| crystal | symmetry | theory | Ge 4s PDOS per atom integrated over occupied states | mean energy of the filled germanium 4s states measured from the Fermi level [eV] | Ge 4p PDOS per atom integrated over occupied states | mean energy of the filled germanium 4p states measured from the Fermi level [eV] |
|---|---|---|---|---|---|---|
| Sc$_{2}$ZrCo$_{4}$Ge$_{4}$ | Immm, No. 71 | r2SCAN | 1.4 | -9.39 | 3.2 | -3.46 |